Within r2SCAN ΔSCF on r2SCAN+rVV10 geometries, a surface Al atom (bonded to 5 O, and to F of the adsorbate; 1.9 Å below the adsorbate-free surface's top heavy atom) beside intact adsorbed HfF4 on amorphous Al2O3 with 7.2 OH per nm² (coverage 0.90 per nm²) (remark: its lab check passed, but had no case like this; one small patch, and a learned potential made the glass; the surface is metastable, as it has a lower form; a bond of the surface opens) is found to have a ΔEB(Al 2p3/2) relative to the substrate line of 0.66 eV, an initial-state term of ΔEB(Al 2p3/2) relative to the substrate line of 0.45 eV and a final-state (screening) contribution to the Al 2p3/2 binding energy shift from the substrate line of 0.21 eV.